We ran DFT-LDA on MgSn2CdO4 (Pm) and found that its enthalpy of formation is -1.7 eV atom⁻¹. When tetragonal LaYSc2O6 (lanthanum yttrium scandium oxide) (I-42m) is calculated with r2SCAN meta-GGA (remark: doubtful: it includes the strain energy of another functional's geometry), the enthalpy of formation is -3.8 eV atom⁻¹. We ran MACE-MPA-0 (machine-learned potential) on rhombohedral CdGeN2 (R3m) and found that its enthalpy of formation is 0.3 eV atom⁻¹. When Rb5Sr2As3 (I4/mmm) is calculated with MACE-MPA-0 (machine-learned potential), the enthalpy of formation is -0.5 eV atom⁻¹. We ran DFT (PBE) on SrSc2TiO6 (R3) (remark: doubtful: it includes the strain energy of another functional's geometry) and found that its enthalpy of formation is -3.2 eV atom⁻¹. We ran DFT (PBE) on B1 ScN and found that its enthalpy of formation is -1.9 eV atom⁻¹. In the lab, it shows a formation enthalpy of -285 kJ/mol (298 K). We ran MACE-MPA-0 (machine-learned potential) on monoclinic Pt3NiGe2Si2 (Pm) and found that its enthalpy of formation is -0.5 eV atom⁻¹. When tetragonal Fe4CoPtNi2 intermetallic (P4/mmm) is calculated with r2SCAN meta-GGA, the enthalpy of formation is -0.1 eV atom⁻¹.